Computed values

When Ba2MnTeO6 (Fm-3m) ((001) plane strained biaxially by +1.5%) is calculated with MACE-MPA-0 (machine-learned potential) (remark: not the ground state; without LO-TO splitting), the highest zone-center phonon is 656 cm⁻¹.

We ran HSEsol on La3Ga2 intermetallic (I4/mmm) ((001) plane strained biaxially by +3%) (remark: without LO-TO splitting) and found that its highest zone-center phonon is 124 cm⁻¹.